Calculated properties

freestanding (10-10)-oriented film of wurtzite AlN (P63mc, 6 cation layers thick), 3×2 lateral cell (92 Å²), no adsorbates, 1 substitutional In at Al sites, dopants in cation layer 1 from the surface by one-shot HSE06 on r2SCAN+rVV10 orbitals and geometries (remark: not checked against measurements) -> solution energy (taking up wurtzite InN and giving off wurtzite AlN) -0.070 eV per In